Simulation summary

Within HSE06 on r2SCAN geometries, InSb (F-43m) with S on 6.25% of the Sb sites (9.0×10²⁰ cm⁻³) (periodic array of neutral dopants, at the undoped r2SCAN+rVV10 lattice, no spin-orbit coupling) (remark: this method missed its lab check; the sampled k-points may miss some valleys) is found to have a blue shift of the absorption edge of the undoped host at the same electron concentration in jellium of 1.192 eV, an electron optical effective mass (undoped host, same electron concentration, jellium background) of 0.199 m₀ and an unscreened ħω_p (undoped host, same electron count, jellium background) of 2.50 eV.
Zn-substituted γ-InSe (R3m, 2% Zn on the In site, 3.4×10²⁰ cm⁻³) (no SOC, bulk layered, periodic neutral dopants at the undoped r2SCAN+rVV10 lattice constants, 3m site beside 3 Se and 1 In, lower half of the layer in z) was studied in LAK on r2SCAN+rVV10 geometries (remark: the same calculation in HSE06 missed its lab check; another form is close in energy, and other methods may prefer it), where its band-filling shift of the absorption edge for as many holes in the rigid bands of the dopant-free host equals 0.460 eV, its optical hole mass with E$_{F}$ shifted rigidly in the undoped host bands to give the same hole count equals 0.504 m₀ and its ħω_p (unscreened, undoped host in the RBA, equal hole density) equals 0.964 eV.
Within r2SCAN, Li-substituted CdTe (F-43m, 6.25% Li occupancy on the Cd site, 9.0×10²⁰ cm⁻³) (regular array of uncharged dopant atoms, r2SCAN+rVV10-optimized cell of the undoped host, spin-orbit effects omitted) (remark: the same calculation in HSE06 missed its lab check) is found to have a band-filling shift of the absorption edge for as many holes in the rigid bands of the dopant-free host of 0.386 eV, an optical hole mass with E$_{F}$ shifted rigidly in the undoped host bands to give the same hole count of 0.637 m₀ and a ħω_p (unscreened, undoped host in the RBA, equal hole density) of 1.40 eV.
Within LAK on r2SCAN geometries, F-43m GaSb with [Si_Ga] = 1.1×10²¹ cm⁻³ (6.25% of Ga sites) (regular array of uncharged dopant atoms, r2SCAN+rVV10-optimized cell of the undoped host, spin-orbit effects omitted) (remark: the same calculation in HSE06 missed its lab check) is found to have a Burstein–Moss shift ΔE$_{BM}$ (undoped host, rigid bands, same electron concentration) of 0.619 eV, an optical effective mass for the same electron doping modeled by a rigid Fermi-level shift in the undoped host of 0.212 m₀ and an unscreened plasma frequency ħω_p (rigid-band model of the undoped host, same electron density) of 2.68 eV.
Si-substituted GaAlAs$_{2}$ (P-4m2, 3.12% of As atoms replaced, dopant density 6.8×10²⁰ cm⁻³) (atomically ordered alloy, neutral dopants on a regular lattice, r2SCAN cell of the dopant-free crystal, SOC off) was studied in HSE06 on r2SCAN geometries (remark: this method missed its lab check), where its band-filling shift of the absorption edge for as many holes in the rigid bands of the dopant-free host equals 0.254 eV, its optical hole mass with E$_{F}$ shifted rigidly in the undoped host bands to give the same hole count equals 0.470 m₀ and its ħω_p (unscreened, undoped host in the RBA, equal hole density) equals 1.42 eV.
Within r2SCAN, F-43m InP with [Ca_In] = 1.2×10²¹ cm⁻³ (6.25% of In sites) (regular array of uncharged dopant atoms, r2SCAN+rVV10-optimized cell of the undoped host, spin-orbit effects omitted) (remark: the same calculation in HSE06 missed its lab check) is found to have an energy upshift ΔE of the fundamental absorption edge of 0.615 eV, a free-hole optical mass m$_{opt}$ of 0.750 m₀ and a bare plasma frequency ω$_{p}$ of 1.50 eV.
Within r2SCAN, In2O3 (Ia-3) with Nb on 1.56% of the In sites (4.8×10²⁰ cm⁻³) (periodic array of neutral dopants, site beside 6 O, at the undoped r2SCAN lattice, site symmetry 2, no spin-orbit coupling) (remark: the same calculation in HSE06 missed its lab check) is found to have a Burstein–Moss shift ΔE$_{BM}$ (undoped host, rigid bands, same electron concentration) of 1.221 eV, an optical effective mass for the same electron doping modeled by a rigid Fermi-level shift in the undoped host of 0.389 m₀ and an unscreened plasma frequency ħω_p (rigid-band model of the undoped host, same electron density) of 1.84 eV.
Within r2SCAN, Zn-substituted GaAlAs$_{2}$ (P-4m2, 3.12% of Ga atoms replaced, dopant density 3.4×10²⁰ cm⁻³) (atomically ordered alloy, neutral dopants on a regular lattice, r2SCAN cell of the dopant-free crystal, SOC off) (remark: the same calculation in HSE06 missed its lab check) is found to have an energy upshift ΔE of the fundamental absorption edge of 0.148 eV, a free-hole optical mass m$_{opt}$ of 0.482 m₀ and a bare plasma frequency ω$_{p}$ of 0.989 eV.
Within LAK on r2SCAN geometries, Nb-doped β-Ga$_{2}$O$_{3}$ (C2/m, 1.67% of Ga sites substituted, 6.3×10²⁰ cm⁻³) (neutral dopant in a periodic supercell, site coordinated by 6 O, undoped r2SCAN lattice parameters, C$_{s}$ site symmetry, without SOC) (remark: the same calculation in HSE06 missed its lab check; dopant states pin the Fermi level, so the carrier count is an estimate) is found to have a Burstein–Moss shift ΔE$_{BM}$ (undoped host, rigid bands, same electron concentration) of 0.695 eV, an optical effective mass for the same electron doping modeled by a rigid Fermi-level shift in the undoped host of 0.372 m₀ and an unscreened plasma frequency ħω_p (rigid-band model of the undoped host, same electron density) of 1.32 eV.
Within TASK on r2SCAN geometries, cubic ZnS (F-43m) doped with Br on 1.56% of the S sites (4.0×10²⁰ cm⁻³) (neutral dopants in a periodic supercell, undoped r2SCAN lattice parameters, without SOC) (remark: the same calculation in HSE06 missed its lab check) is found to have a Burstein–Moss shift ΔE$_{BM}$ (undoped host, rigid bands, same electron concentration) of 0.703 eV, an optical effective mass for the same electron doping modeled by a rigid Fermi-level shift in the undoped host of 0.399 m₀ and an unscreened plasma frequency ħω_p (rigid-band model of the undoped host, same electron density) of 1.17 eV.
Within r2SCAN, Ge (Fd-3m) with Cd on 3.12% of the Ge sites (1.4×10²¹ cm⁻³) (periodic array of neutral dopants, at the undoped r2SCAN lattice, no spin-orbit coupling, conduction band edge taken at L) (remark: the same calculation in HSE06 missed its lab check) is found to have a band-filling shift of the absorption edge for as many holes in the rigid bands of the dopant-free host of 1.310 eV, an optical hole mass with E$_{F}$ shifted rigidly in the undoped host bands to give the same hole count of 0.359 m₀ and a ħω_p (unscreened, undoped host in the RBA, equal hole density) of 3.24 eV.
substitutionally I-doped w-CdSe (P6_3mc), I on 6.25% of the Se sites, 1.1×10²¹ cm⁻³ (regular array of uncharged dopant atoms, r2SCAN+rVV10-optimized cell of the undoped host, spin-orbit effects omitted) was studied in LAK on r2SCAN geometries (remark: the same calculation in HSE06 missed its lab check), where its Burstein–Moss shift ΔE$_{BM}$ (undoped host, rigid bands, same electron concentration) equals 1.501 eV, its optical effective mass for the same electron doping modeled by a rigid Fermi-level shift in the undoped host equals 0.471 m₀ and its unscreened plasma frequency ħω_p (rigid-band model of the undoped host, same electron density) equals 1.79 eV.
Within LAK on r2SCAN geometries, Sn-substituted GaAs (F-43m, 3.12% Sn occupancy on the As site, 6.9×10²⁰ cm⁻³) (neutral dopants in a periodic supercell, undoped r2SCAN lattice parameters, without SOC) (remark: the same calculation in HSE06 missed its lab check) is found to have an energy upshift ΔE of the fundamental absorption edge of 0.178 eV.
Al-substituted CdTe (F-43m, 6.25% Al occupancy on the Cd site, 9.0×10²⁰ cm⁻³) (regular array of uncharged dopant atoms, r2SCAN+rVV10-optimized cell of the undoped host, spin-orbit effects omitted) was studied in r2SCAN (remark: the same calculation in HSE06 missed its lab check; the sampled k-points may miss some valleys), where its blue shift of the absorption edge of the undoped host at the same electron concentration in jellium equals 1.258 eV, its electron optical effective mass (undoped host, same electron concentration, jellium background) equals 0.367 m₀ and its unscreened ħω_p (undoped host, same electron count, jellium background) equals 1.84 eV.
Within TASK on r2SCAN geometries, InGaZnO$_{4}$ (R3m) with [Ti_Zn] = 4.9×10²⁰ cm⁻³ (4% of all Zn sites) (crystalline, Ga and Zn in distinct layers, ordered neutral dopants, lattice constants fixed at pristine r2SCAN values, SOC neglected) (remark: the same calculation in HSE06 missed its lab check) is found to have a Burstein–Moss shift ΔE$_{BM}$ (undoped host, rigid bands, same electron concentration) of 1.058 eV, an optical effective mass for the same electron doping modeled by a rigid Fermi-level shift in the undoped host of 0.424 m₀ and an unscreened plasma frequency ħω_p (rigid-band model of the undoped host, same electron density) of 1.79 eV.